crystal & symmetry & theory & remark & theoretical bandgap [eV] \\
\hline
WPb$_3$N$_4$ & R3m, rhombohedral & HSE06 & - & 2.8 \\
SmNaS$_2$ & R$\bar{3}$m, rhombohedral & r²SCAN+rVV10 & 4f levels left out & 2.5 \\